Calculated properties

Crystal	Symmetry	System	lab value	Theory	Remark	net spin moment [Bohr magnetons per atom]
CrPt2Ga	P4/mmm, #123	-	-	v2-sregTM	-	0.00
UPt2Ge2	P4/nmm, #129	-	-	HSE06 hybrid DFT	-	0.44
SrNi3O4	Cmmm, #65	-	-	r2SCAN meta-GGA	-	0.25
CrZn	P4/nmm, #129	spins up-down-up-down	-	HSEsol	-	0.00
LiSc2OsO6	P21/c	-	-	DFT (PBEsol)	-	0.30
CrBr2	C2/m, #12	-	-	DFT-LDA	-	0.00
LaFeO3	R-3c, #167	spins parallel	LaFeO3 (orthorhombic perovskite, Pnma): saturation moment per atom 0.0088 μB (single crystal, in a saturating field, weak ferromagnetic moment of canted antiferromagnet, bulk)	PBEsol+SOC	-	0.58
HfTiMn3Ge4	Fmm2, #42	-	-	DFT (PBEsol)	-	0.54
wurtz-kesterite Ag2FeSiS4	-	spins parallel	-	DFT-LDA	-	0.50
Mn2Ga2S5	P-3m1	spins ferromagnetic	-	LAK	-	1.11
Ba2CoLiN	P4/mmm, #123	on the lattice of Ba2CoAgN	-	DFT-LDA	-	0.00
Sn2MnTe4	C2/m	spins up-up-down	-	DFT (PBEsol)	-	0.17
MnNi10	C2/m, #12	+1.2% uniaxial strain along [010]	-	vdW-DF2	-	0.78
Fe7Ga	I4/mmm, #139	on the lattice of Fe7Sn	-	TASK	-	2.46
Gd2CN2O2	P-3m1, #164	+0.8% biaxial strain in the (0001) plane	-	r2SCAN meta-GGA	-	2.00
GdPd2Si2	I4/mmm, #139	-1.5% uniaxial strain along [001]	-	PBEsol+U	-	1.43
CaCrBr6	R-3, #148	-	-	DFT (PBEsol)	-	0.25
Fe2NiB	I-4, #82	+4.5% uniaxial strain along [100]	-	HSE06 hybrid DFT	doubtful: the cells may differ in a second way, such as a distortion that only some of them made, so their differences needn't come from the stated change	1.53
CrNi6P	P4/mmm, #123	-	-	MVS	doubtful: the cells may be in different spin or electronic states, so their differences needn't come from the stated change	0.77
ZrNi7	P-6m2, #187	-	-	DFT (PBEsol)	-	0.12
hexagonal Ni3In	-	-2.4% uniaxial strain along [0001]	-	HSEsol	-	0.41
BaGdS2	R-3m, #166	-2.4% biaxial strain in the (0001) plane	-	SCAN+rVV10	-	1.79
hexagonal Laves phase Mn2Co3Ge	-	-1% biaxial strain in the (11-20) plane	-	HSE06 hybrid DFT	-	2.23
Mn3AuN	P-4m2, #115	-	-	DFT-LDA	-	0.00
FePtPd3Ir3	Pmm2	spins 120° spiral	-	DFT (PBEsol)	-	0.00
Hf2Mo2TiO10	R3m	-	-	r2SCAN meta-GGA	-	0.27
VCo4Ga3	Cmcm, #63	-	-	r2SCAN+rVV10	-	0.26
Fe2InSi	P4/mmm, #123	-	-	DFT (PBEsol)	-	0.36
BaCa5Ir2O12	P1, #1	-	-	DFT (PBEsol)	-	0.30
FeZn3O4	Amm2, #38	spins 120° spiral	-	DFT-LDA	-	0.00
TaCoIrNi	Pmmm, #47	-	-	DFT-LDA	-	0.13
CrPt4CoP	P4/mmm, #123	on the lattice of CrPt4PdP	-	HSE06 hybrid DFT	-	0.83